Computed values

With DFT-r2SCAN, we obtain for Cl solute at the (11-23)[1-100] symmetrical tilt grain boundary in hcp Ru (most energetically favourable site, 1 impurity atom per 0.83 nm²) a smallest Cl-Ru spacing around the Cl solute of 2.30 Å, a q<sub>Bader</sub> of the Cl solute of -0.52 e and a Voronoi polyhedral volume of the Cl solute atom of 15.5 Å^3.